| compound | symmetry | system | method | computed band gap [eV] |
|---|---|---|---|---|
| orthorhombic CBrN | Pmmn | - | optB88-vdW | 4.58 |
| monoclinic TiPtNi2Si4 | Pm | - | DFT-PBEsol | 0.00 |
| tetragonal Co4Cu3 | I4/mmm | -1% [100] uniaxial strain | DFT-HSE06 | 0.00 |
| tetragonal CdSnTe2 | P4/mmm | - | HSEsol | 0.00 |
| Zr4Pd5In | P4/mmm | - | DFT-PBEsol | 0.00 |
| trigonal SrCoPdO6 | P312 | - | N12 | 0.00 |
| Ba2CdSe2F2 | P-4m2 | +1.2% shear strain between [100] and [001] | DFT-PBEsol | 1.89 |
| tetragonal Rb4KNaLi2Te4 | I-42m | lattice fixed to that of Rb4NaAgLi2Te4 | DFT-PBEsol | 2.33 |